DFT results

crystal	symmetry	functional	remark	result	experiment
tetragonal WZrO4	I41/amd	Boltzmann equation in r2SCAN+U	without scattering by spins	ratio of the best direction's lattice thermal conductivity to the worst's at 300 K by the Boltzmann equation in r2SCAN+U 1.02; lattice thermal conductivity in its worst direction at 300 K by the Boltzmann equation in r2SCAN+U 14.36 W/(m K); mean lattice thermal conductivity at 300 K by the Boltzmann equation in r2SCAN+U 14.46 W/(m K); mean lattice thermal conductivity in r2SCAN+U at 300 K in grains of 20 nm 7.25 W/(m K)	-
monoclinic Cu2Sr4O7	P21/c	Boltzmann equation in r2SCAN+U	-	ratio of the best direction's lattice thermal conductivity to the worst's at 300 K by the Boltzmann equation in r2SCAN+U 1.34; lattice thermal conductivity in its worst direction at 300 K by the Boltzmann equation in r2SCAN+U 3.31 W/(m K); mean width of the phonons, as a share of their frequency, in r2SCAN+U at 300 K 2.9 %; mean lattice thermal conductivity at 300 K by the Boltzmann equation in r2SCAN+U 3.77 W/(m K)	-
rock salt NiO	-	Boltzmann equation in r2SCAN+U	without scattering by spins	ratio of the best direction's lattice thermal conductivity to the worst's at 300 K by the Boltzmann equation in r2SCAN+U 1.00; lattice thermal conductivity in its worst direction at 300 K by the Boltzmann equation in r2SCAN+U 41.94 W/(m K); mean lattice thermal conductivity in r2SCAN+U at 300 K 41.9 W/(m K)	thermal conductivity = 45 W/(m K) (298 K)
rhombohedral MnSnB2O6	R-3	Boltzmann equation in r2SCAN+U	without scattering by spins	ratio of the best direction's lattice thermal conductivity to the worst's at 300 K by the Boltzmann equation in r2SCAN+U 1.54; lattice thermal conductivity in its worst direction at 300 K by the Boltzmann equation in r2SCAN+U 8.01 W/(m K); mean lattice thermal conductivity at 300 K by the Boltzmann equation in r2SCAN+U 10.91 W/(m K); mean lattice thermal conductivity in r2SCAN+U at 300 K in grains of 20 nm 4.01 W/(m K)	-
triclinic V6Ag11O26	P-1	Boltzmann equation in r2SCAN+U	without scattering by spins	ratio of the best direction's lattice thermal conductivity to the worst's at 300 K by the Boltzmann equation in r2SCAN+U 1.60; lattice thermal conductivity in its worst direction at 300 K by the Boltzmann equation in r2SCAN+U 1.08 W/(m K); mean lattice thermal conductivity in r2SCAN+U at 300 K 1.34 W/(m K)	-
monoclinic Ba2CuAs2O8	C2/m	Boltzmann equation in r2SCAN+U	without scattering by spins	ratio of the best direction's lattice thermal conductivity to the worst's at 300 K by the Boltzmann equation in r2SCAN+U 1.28; lattice thermal conductivity in its worst direction at 300 K by the Boltzmann equation in r2SCAN+U 1.99 W/(m K); mean lattice thermal conductivity in r2SCAN+U at 300 K 2.27 W/(m K)	-
tetragonal Fe8MnZn3O16	P-4m2	Boltzmann equation in r2SCAN+U	without scattering by spins	ratio of the best direction's lattice thermal conductivity to the worst's at 300 K by the Boltzmann equation in r2SCAN+U 1.01; lattice thermal conductivity in its worst direction at 300 K by the Boltzmann equation in r2SCAN+U 18.04 W/(m K); mean lattice thermal conductivity in r2SCAN+U at 300 K 18.1 W/(m K)	-
monoclinic PtCu2Y2SrBa2O10	C2/m	Boltzmann equation in r2SCAN+U	without scattering by spins	ratio of the best direction's lattice thermal conductivity to the worst's at 300 K by the Boltzmann equation in r2SCAN+U 1.51; lattice thermal conductivity in its worst direction at 300 K by the Boltzmann equation in r2SCAN+U 2.92 W/(m K); mean lattice thermal conductivity at 300 K by the Boltzmann equation in r2SCAN+U 3.85 W/(m K); mean lattice thermal conductivity in r2SCAN+U at 300 K in grains of 50 nm 2.5 W/(m K)	-
Sr6LaMn(BO3)6	P-1	Boltzmann equation in r2SCAN+U	without scattering by spins	ratio of the best direction's lattice thermal conductivity to the worst's at 300 K by the Boltzmann equation in r2SCAN+U 1.14; lattice thermal conductivity in its worst direction at 300 K by the Boltzmann equation in r2SCAN+U 1.21 W/(m K); mean lattice thermal conductivity in r2SCAN+U at 300 K 1.30 W/(m K)	-
orthorhombic Fe2ZnO4	Imma	Boltzmann equation in r2SCAN+U	without scattering by spins	ratio of the best direction's lattice thermal conductivity to the worst's at 300 K by the Boltzmann equation in r2SCAN+U 1.12; lattice thermal conductivity in its worst direction at 300 K by the Boltzmann equation in r2SCAN+U 12.08 W/(m K); mean lattice thermal conductivity at 300 K by the Boltzmann equation in r2SCAN+U 12.79 W/(m K); mean lattice thermal conductivity in r2SCAN+U at 300 K in grains of 50 nm 5.0 W/(m K)	Fe2ZnO4 (Fd-3m): thermal conductivity = 0.0406 W/(cm K) (ceramic, 293 K, sintered at 1300 C)
monoclinic BaMn2O9As2	C2	Boltzmann equation in r2SCAN+U	without scattering by spins	ratio of the best direction's lattice thermal conductivity to the worst's at 300 K by the Boltzmann equation in r2SCAN+U 1.94; lattice thermal conductivity in its worst direction at 300 K by the Boltzmann equation in r2SCAN+U 1.97 W/(m K); mean lattice thermal conductivity in r2SCAN+U at 300 K 2.80 W/(m K)	-
orthorhombic Cu2BaO3	Cmmm	Boltzmann equation in r2SCAN+U	without scattering by spins	ratio of the best direction's lattice thermal conductivity to the worst's at 300 K by the Boltzmann equation in r2SCAN+U 2.46; lattice thermal conductivity in its worst direction at 300 K by the Boltzmann equation in r2SCAN+U 3.72 W/(m K); mean lattice thermal conductivity in r2SCAN+U at 300 K 6.75 W/(m K)	-